With HSE06 ΔSCF on r²SCAN geometries, we obtain for a Ga atom (with a share of the trapped electrons; neighbours O at 1.85, 1.96 and 1.98 Å; nearest metal In at 2.73 Å; 2.54 Å from the defect) at interstitial H (charge -1; as a hydroxyl; nearest metals Ga at 2.4 Å, Ga at 2.5 Å, Ga at 2.5 Å, In at 2.9 Å and Ga at 3.2 Å) in amorphous In-Ga oxide (In:Ga = 1:2) (remark: not checked against measurements; a learned potential made the glass; metals trap two of the electrons, and in HSE06 such forms are almost never as stable as charge +1; without the cell's charged background, about 0.2 eV higher per unit of positive charge) a Ga 2p core-level binding energy shift relative to the Ga average in the defect-free film of -0.83 eV.